Task: estimate the MS-B86bl result for ZnBaSb2 (P4/nmm) (remark: doubtful: it includes the strain energy of another functional's geometry).
Answer: formation energy from the elements -0.63 eV/atom

Task: estimate the r²SCAN result for Al8Ni2Rh3AgIr2 (Amm2).
Answer: formation energy from the elements -0.84 eV/atom